First-principles data

According to MACE-MPA-0 (machine-learned potential), iron palladium (FePd) (R-3m) has a G_Hill of 64.11 GPa, a VRH Young's modulus of 170.1 GPa, a single-crystal elastic constant C11 of 271.0 GPa, a single-crystal elastic constant C12 of 120.7 GPa, a single-crystal elastic constant C13 of 91.55 GPa and a single-crystal elastic constant C33 of 323.3 GPa.